Task: estimate the r2SCAN meta-GGA result for a randomly mixed alloy of Ca0.8La0.2Mg2Ni9 in R-3m, rhombohedral.
Answer: alloy formation energy relative to the end members 0.6 meV/atom, regular-solution interaction parameter 0.045 eV per shared site, net spin moment ms 0.31 μB per atom, crystallographic density Dx 6.71 g/cm3 and V/V_Vegard − 1 0.0 %

Task: estimate the r2SCAN+U result for a randomly mixed alloy of Ta2V0.083Mg0.917O6 in P42/mnm, tetragonal.
Answer: alloy formation energy relative to the end members 0.1 meV/atom, regular-solution interaction parameter 0.011 eV per shared site, net spin moment ms 0.03 μB per atom, crystallographic density Dx 7.83 g/cm3 and V/V_Vegard − 1 0.0 %

Task: estimate the r2SCAN meta-GGA result for a random alloy of Mg0.5Zn0.5SiN2 in Pna21.
Answer: alloy formation energy relative to the end members -1.0 meV/atom, regular-solution interaction parameter -0.016 eV per shared site, crystallographic density Dx 4.02 g/cm3 and V/V_Vegard − 1 0.0 %

Task: estimate the r2SCAN meta-GGA result for a randomly mixed alloy of Cu0.062Zn0.938O in P63mc, hexagonal.
Answer: alloy formation energy relative to the end members 10.5 meV/atom, regular-solution interaction parameter 0.358 eV per shared site, net spin moment ms 0.03 μB per atom, crystallographic density Dx 5.73 g/cm3 and V/V_Vegard − 1 0.1 %

Q: What does r2SCAN+rVV10 give for a randomly mixed alloy of CuGaS1.25Te0.75 in I-42d, tetragonal?
A: The alloy formation energy relative to the end members is 51.1 meV/atom, the regular-solution interaction parameter is 0.436 eV per shared site, the crystallographic density Dx is 5.24 g/cm3 and the V/V_Vegard − 1 is 0.0 %.

Q: What does r2SCAN+rVV10 give for a random alloy of Ge0.933Cd0.067Te in R3m (remark: The semilocal gap was 0.08 eV narrower at other k-points than at the end members' valleys, so the gap is too wide by about that)?
A: The alloy formation energy relative to the end members is 2.3 meV/atom, the regular-solution interaction parameter is 0.073 eV per shared site, the crystallographic density Dx is 6.19 g/cm3 and the V/V_Vegard − 1 is 0.1 %.

Task: estimate the r2SCAN+rVV10 result for a random alloy of CuAlTe0.5S1.5 in I-42d.
Answer: alloy formation energy relative to the end members 45.4 meV/atom, regular-solution interaction parameter 0.484 eV per shared site, crystallographic density Dx 4.17 g/cm3 and V/V_Vegard − 1 -0.2 %

Task: estimate the r2SCAN meta-GGA result for a randomly mixed alloy of Ta1.5Nb1.5B4 in Immm, orthorhombic.
Answer: alloy formation energy relative to the end members -2.3 meV/atom, regular-solution interaction parameter -0.021 eV per shared site, crystallographic density Dx 10.38 g/cm3 and V/V_Vegard − 1 0.0 %

Q: What does r2SCAN meta-GGA give for a random alloy of Ga0.733Ru0.267P in F-43m?
A: The alloy formation energy relative to the end members is 123.3 meV/atom, the regular-solution interaction parameter is 1.261 eV per shared site, the net spin moment ms is 0.00 μB per atom, the crystallographic density Dx is 4.62 g/cm3 and the V/V_Vegard − 1 is 0.6 %.

Task: estimate the r2SCAN meta-GGA result for a randomly mixed alloy of Hf2.25Nb0.75Si2 in P4/mbm, tetragonal.
Answer: alloy formation energy relative to the end members -19.4 meV/atom, regular-solution interaction parameter -0.172 eV per shared site, crystallographic density Dx 10.1 g/cm3 and V/V_Vegard − 1 -0.4 %

Q: What does r2SCAN+rVV10 give for a random alloy of SnTe0.5As0.5 in Fm-3m?
A: The alloy formation energy relative to the end members is 49.5 meV/atom, the regular-solution interaction parameter is 0.396 eV per shared site, the crystallographic density Dx is 6.63 g/cm3 and the V/V_Vegard − 1 is 0.7 %.

Q: What does r2SCAN+rVV10 give for a randomly mixed alloy of ZrSe1.5Te1.5 in P21/m, monoclinic?
A: The alloy formation energy relative to the end members is 22.0 meV/atom, the regular-solution interaction parameter is 0.117 eV per shared site, the crystallographic density Dx is 6.08 g/cm3 and the V/V_Vegard − 1 is 2.6 %.

Q: What does r2SCAN meta-GGA give for a randomly mixed alloy of Mo0.5Cr0.5 in Im-3m, cubic?
A: The alloy formation energy relative to the end members is 122.1 meV/atom, the regular-solution interaction parameter is 0.488 eV per shared site, the crystallographic density Dx is 8.58 g/cm3 and the V/V_Vegard − 1 is 0.3 %.

Q: What does r2SCAN+rVV10 give for a random alloy of Pb0.633Ag0.367Se in Fm-3m?
A: The alloy formation energy relative to the end members is 50.6 meV/atom, the regular-solution interaction parameter is 0.436 eV per shared site, the crystallographic density Dx is 8.17 g/cm3 and the V/V_Vegard − 1 is -0.3 %.

Q: What does r2SCAN meta-GGA give for a randomly mixed alloy of Ta2B0.5Co0.5 in I4/mcm, tetragonal?
A: The alloy formation energy relative to the end members is 48.6 meV/atom, the regular-solution interaction parameter is 0.583 eV per shared site, the crystallographic density Dx is 15.16 g/cm3 and the V/V_Vegard − 1 is 0.5 %.

Q: What does r2SCAN meta-GGA give for a randomly mixed alloy of Cu2.25Ag0.75PS4 in Pmn21, orthorhombic?
A: The alloy formation energy relative to the end members is 17.1 meV/atom, the regular-solution interaction parameter is 0.243 eV per shared site, the crystallographic density Dx is 4.38 g/cm3 and the V/V_Vegard − 1 is -0.1 %.

Q: What does r2SCAN meta-GGA give for a randomly mixed alloy of Sr0.75Y0.25B6 in Pm-3m, cubic?
A: The alloy formation energy relative to the end members is -6.2 meV/atom, the regular-solution interaction parameter is -0.232 eV per shared site, the crystallographic density Dx is 3.53 g/cm3 and the V/V_Vegard − 1 is -0.3 %.

Task: estimate the r2SCAN meta-GGA result for a randomly mixed alloy of SrCu0.5Ag0.5SF in P4/nmm, tetragonal (remark: The cell didn't keep the structure that is given, since its atoms moved up to 1.3 Å from their sites and the atoms of one kind of site moved 0.43 Å together, so its values are those of a distorted form).
Answer: alloy formation energy relative to the end members 7.5 meV/atom, regular-solution interaction parameter 0.121 eV per shared site, crystallographic density Dx 5.03 g/cm3 and V/V_Vegard − 1 4.1 %

Q: What does r2SCAN meta-GGA give for a randomly mixed alloy of SrSn0.25Zr0.75O3 in Pnma, orthorhombic?
A: The alloy formation energy relative to the end members is -5.5 meV/atom, the regular-solution interaction parameter is -0.146 eV per shared site, the crystallographic density Dx is 5.65 g/cm3 and the V/V_Vegard − 1 is 0.0 %.

Q: What does r2SCAN meta-GGA give for a randomly mixed alloy of Sc0.5Al0.5B2 in P6/mmm, hexagonal?
A: The alloy formation energy relative to the end members is 1.8 meV/atom, the regular-solution interaction parameter is 0.021 eV per shared site, the crystallographic density Dx is 3.45 g/cm3 and the V/V_Vegard − 1 is 0.1 %.

Q: What does r2SCAN meta-GGA give for a randomly mixed alloy of Fe0.5V0.5 in Im-3m, cubic?
A: The alloy formation energy relative to the end members is -43.7 meV/atom, the regular-solution interaction parameter is -0.175 eV per shared site, the net spin moment ms is 0.66 μB per atom, the crystallographic density Dx is 7.20 g/cm3 and the V/V_Vegard − 1 is -1.5 %.

Q: What does r2SCAN meta-GGA give for a random alloy of Pd0.5Ir0.5F4 in Fdd2?
A: The alloy formation energy relative to the end members is -12.1 meV/atom, the regular-solution interaction parameter is -0.243 eV per shared site, the net spin moment ms is 0.10 μB per atom, the crystallographic density Dx is 5.90 g/cm3 and the V/V_Vegard − 1 is 0.3 %.

Q: What does r2SCAN meta-GGA give for a randomly mixed alloy of V3SeTe3 in C2/m, monoclinic?
A: The alloy formation energy relative to the end members is 21.6 meV/atom, the regular-solution interaction parameter is 0.201 eV per shared site, the crystallographic density Dx is 6.30 g/cm3 and the V/V_Vegard − 1 is -0.1 %.

Task: estimate the r2SCAN+U result for a randomly mixed alloy of BiAl0.25Fe0.75O3 in R3c, rhombohedral.
Answer: alloy formation energy relative to the end members 9.6 meV/atom, regular-solution interaction parameter 0.256 eV per shared site, net spin moment ms 0.00 μB per atom, crystallographic density Dx 8.31 g/cm3 and V/V_Vegard − 1 0.4 %